| formula | case | method | remark | shortest distance from the molecule's H to an inhibitor's H [Å] | height of the precursor's Hf above the undisturbed layer's top heavy atom [Å] | net Bader charge of the adsorbed molecule [e] |
|---|---|---|---|---|---|---|
| Rh(111) (clean surface) | tetrakis(dimethylamido)hafnium adsorbed on a full inhibitor layer of aniline (bound by aniline → C6H6N* + ½ H2; 3.0 per nm²), 0.99 nm² periodic slab model | r2SCAN+rVV10 | r2SCAN+rVV10's magnetism here may be an artefact | 1.98 | 0.8 | 0.00 |
| non-crystalline HfO$_{2}$ with 6.7 surface OH groups per square nanometer | tetrakis(dimethylamido)hafnium adsorbed on a full inhibitor layer of benzotriazole (bound by benzotriazole + OH* → C6H4N3* + H2O; 4.2 per nm²), less one molecule per cell,, 1.19 nm² periodic slab model | r2SCAN+rVV10 | one patch of a glass that a learned potential made | 2.13 | 0.8 | 0.00 |